Simulation summary

silicon, gold substitutional (Au_Si), charge +1, spin 1, about Cs symmetry, nucleus: Au with 4 Si at 2.44 to 2.47 Å, part of the defect and with the most spin by r2SCAN on HSE06 geometries (remark: the ground state is unsure) => Voronoi spin population of the atom 0.320 electrons
monoclinic hafnium oxide [P21/c, #14], sulfur incorporated on the oxygen sublattice (S_O), charge +3, spin 1/2, on the O site with 3 Hf at a mean 2.08 Å, about C1 symmetry, nucleus: Hf with 7 O at 2.09 to 2.25 Å and 1 S at 2.61 Å, 2.61 Å from the atom with the most spin by HSE06 (remark: this charge is never the stable one) => Voronoi spin population of the atom 0.003 electrons, d-orbital spin population in the atom's PAW sphere 0.001 electrons